First-principles data

Crystal, Space group, Functional, Result
Ca₂PdAg, "P4/mmm, No. 123", r2SCAN, elastic shear modulus 22 GPa; Young's modulus E 58 GPa
Ba₂SnS₄, "P2₁/c, No. 14", HSE06, calculated Eg^dir 3.02 eV; calculated electronic band gap Eg with SOC included 3.01 eV
(001)-oriented Co₅Si surface, "Pmmn, No. 59", r2SCAN, electron work function 4.48 eV
In₂GeTe, "P-4m2, No. 115", "the study of doping limits (r2SCAN+rVV10, against HSE06's band edges)", "EF − EV at the p-type doping limit 0.22 eV; upper limit of the Fermi level under n-type doping, measured down from the CBM -0.37 eV; minimum of the electron and hole doping limits -0.37 eV"
Sr₂SiS₄, "P2₁, No. 4", r2SCAN, ΔEf -1.82 eV per atom
Sc₄C₂Cl₅, "C2/m, No. 12", r2SCAN+rVV10, ΔEf -1.84 eV per atom
Nb₂BeSi, "P2₁/m, No. 11", r2SCAN, compression modulus 195 GPa
Sr₈Rh₅, "Pm-3m, No. 221", r2SCAN, net magnetization 0.00 Bohr magnetons per atom